Simulation summary

Compound, Space group, System, Functional, QTAIM charge of the S atom with the defect in the 0 charge state [e]
rhombohedral Bi2Te3, R-3m, "S on Te's site, on the 6c site with 3 Bi + 2 Te neighbours at a mean 3.36 Å", r2SCAN+rVV10, -0.82